With r²SCAN+rVV10, we obtain for cubic BiCa3O (#221) (remark: the magnetic order is undecided) a largest atomic moment of 0.02 μB, a magnetisation of 0.02 T and a size of the spin polarisation at Fermi level of 5 %.